Calculated properties

Formula, Symmetry, Functional, Lattice thermal conductivity at 300 K by Slack's formula [W/(m K)]
SrAgSF, P4/nmm, Slack's formula on r2SCAN's elastic constants, 4.0